{"formula": "Ir(111)/Pca2_1-Hf0.5Zr0.5O2(111)/Ir(111) junction in short circuit", "case": "6 cation planes thick, ordered alloy, fcc Ir strained to fit the film, abrupt single-domain model, polarization counted from cubic fluorite, polarized from bottom to top, with one O vacancy in the outermost layer at the bottom interface, one per 45 Å², neutral cell", "xc": "PBEsol on r²SCAN+rVV10 geometries", "remark": "not checked against measurements", "vacancy formation energy (relative to O2 at 0 K, uncorrected) [eV]": 2.73}